Q: What does BEEF-vdW give for a Cl-on-Se substitution in monoclinic GaIn2Te2Se [C2] (1 of 5 replaced)?
A: The density of states within about 0.4 eV of the Fermi level is 0.390 states/eV per atom.